DFT results

Ca3BPO3 (P63/mmc), Se substituting for P, 1 in 6 | r²SCAN+rVV10 (remark: doubtful: the moment doesn't fit the electron count, so bands are partly filled on this k-mesh) | M_tot per cell: 0.889 μ_B | largest local magnetic moment (spin contribution): 0.026 μ_B
Fe13Ge3 (Pm-3m), Be substituting for Fe (site 1 of 4), 1 in 26 | PBEsol (remark: doubtful: two programs disagree under PBEsol) | M_tot per cell: 47.52 μ_B
Ba3V4O13 (barium vanadium oxide) (C2/c, no. 15), point defect Br_O (site 1 of 7), 1 in 26 | MS-B86bl | M_tot per cell: 1 μ_B | largest local magnetic moment (spin contribution): 0.483 μ_B
antimony trisulfide (P-1, no. 2), point defect Si_Sb (site 3 of 4), 1 in 16 | rVV10 | M_tot per cell: 1 μ_B | largest local magnetic moment (spin contribution): 0.222 μ_B
copper(I) iodide, neutral point defect V_I in a sheet, 36-atom cell | LDA (remark: doubtful: the moment doesn't fit the electron count, so bands are partly filled on this k-mesh) | M_tot per cell: 0.543 μ_B | largest local magnetic moment (spin contribution): 0.040 μ_B
ZnCo2O4 (Fd-3m), neutral Zn vacancy, 28-atom cell | r²SCAN | M_tot per cell: 2 μ_B | largest local magnetic moment (spin contribution): 0.237 μ_B
Ti2Fe3Sb2 (titanium iron antimonide) (R3m, no. 160), point defect Se_Sb (13-fold site), 1 in 8 | r²SCAN | M_tot per cell: 15 μ_B | largest local magnetic moment (spin contribution): 2.567 μ_B
MnGaGe (manganese gallium germanide) (P4/nmm, no. 129), point defect Pb_Ga, 1 in 8 | r²SCAN+rVV10 (remark: doubtful) | M_tot per cell: 26.11 μ_B
zinc blende magnesium selenide (F-43m, no. 216), point defect Mn_Mg, 1 in 27 | r²SCAN+rVV10 | M_tot per cell: 5 μ_B | largest local magnetic moment (spin contribution): 4.454 μ_B
double perovskite Ca2CoTeO6, point defect In_Ca, 1 in 8 | PBEsol | M_tot per cell: 11.07 μ_B | largest local magnetic moment (spin contribution): 2.386 μ_B
titanium trisulfide (P21/m, no. 11), point defect Ir_S (site 2 of 3), 1 in 24 | rVV10 | M_tot per cell: 0.944 μ_B | largest local magnetic moment (spin contribution): 0.417 μ_B
CdI2-type SiS2 (P-3m1), Nb substituting for Si, 11.1% Nb | r²SCAN+D3(BJ) | M_tot per cell: 1 μ_B | largest local magnetic moment (spin contribution): 0.513 μ_B
SrB2PtO6 (R-3, no. 148), point defect Ge_B, 1 in 8 | PBEsol+SOC | M_tot per cell: 0.983 μ_B | largest local magnetic moment (spin contribution): 0.555 μ_B | largest magnitude of the atomic orbital moment μ_L: 0.182 μ_B
K4BaU3O12 (potassium barium uranium oxide) (Im-3m, no. 229), point defect Nb_U, 1 in 6 | r²SCAN | M_tot per cell: 1 μ_B | largest local magnetic moment (spin contribution): 0.146 μ_B
NiTa2O6 (P42/mnm), Sn substituting for Ni, 1 in 4 | r²SCAN+rVV10 (remark: doubtful: the moment doesn't fit the electron count, so bands are partly filled on this k-mesh) | M_tot per cell: 4.341 μ_B | largest local magnetic moment (spin contribution): 1.544 μ_B
GeSi2 (P63/mmc), neutral Ge vacancy, 36-atom cell | GAM (remark: doubtful: the moment doesn't fit the electron count, so bands are partly filled on this k-mesh) | M_tot per cell: 0.720 μ_B | largest local magnetic moment (spin contribution): 0.162 μ_B